{"formula": "ordered Hf0.5Zr0.5O2", "sg": "No. 7", "case": "substitutional tungsten impurity at the hafnium site paired with an interstitial hydrogen atom, polar orthorhombic phase, Hf and Zr in alternate (001) planes, charge +1, spin 1, about C1 symmetry, nucleus: Hf with 7 O at 2.04 to 2.26 Å, 3.48 Å from the atom with the most spin", "xc": "PBEsol on HSE06 geometries", "net spin within the atom's Voronoi cell [electrons]": 0.007}
{"formula": "HfSiO4", "sg": "I41/amd", "case": "Si on Hf's site next to Si on Hf's site, charge -1, spin 1/2, about C1 symmetry, nucleus: Si with 4 O at 1.60 to 1.68 Å, part of the defect, 2.89 Å from the atom with the most spin", "xc": "PBEsol on HSE06 geometries", "remark": "this charge is never the stable one", "net spin within the atom's Voronoi cell [electrons]": 0.035}